At the HSE06 hybrid DFT level, SrMo2TeO9 (space group P21) shows a computed least direct gap of 4.10 eV and a computed band gap with spin-orbit coupling of 4.02 eV. According to HSE06, with r2SCAN's spin-orbit correction, RbGe3As3 (space group Pnma) has a computed band gap in the cell of 1.22 eV. At the r2SCAN meta-GGA level, the (100) surface of Ni$_2$Mn (space group Cmmm, #65) shows a work function of 4.51 eV. According to HSE06 hybrid DFT, TaNbO4 (space group C2/m) has a computed least direct gap of 1.15 eV. At the G0W0@r2SCAN level, ZrGeO4 (space group I41/a) shows a computed excess of the least direct gap over the band gap by G0W0, before the exciton of 0.15 eV. At the r2SCAN meta-GGA level, AlPt$_4$Fe$_3$ (space group P4/mmm, #123) shows a density of 14.41 g/cm³, an energy above competing phases of 16 meV/atom, a cohesive energy of 5.56 eV/atom and a states at Fermi level of 0.45 per eV per atom. At the r2SCAN meta-GGA level, the (001) surface of GaFe$_6$ (space group C2/m, #12) shows a work function of 4.42 eV. At the r2SCAN meta-GGA level, calcite-type AlBO3 (space group R-3c) shows a formation energy of -2.96 eV/atom.